First-principles data

* Na2CaPbO4 (space group P2/m): DFT-r2SCAN number of electrons in occupied 6s states per Pb atom 1.0, centre of gravity of the occupied Pb 6s states with respect to the top of the valence band -6.40 eV, number of electrons in occupied 6p states per Pb atom 1.0, centre of gravity of the occupied Pb 6p states with respect to the top of the valence band -2.69 eV, number of electrons in occupied 2p states per O atom 5.1, centre of gravity of the occupied O 2p states with respect to the top of the valence band -1.15 eV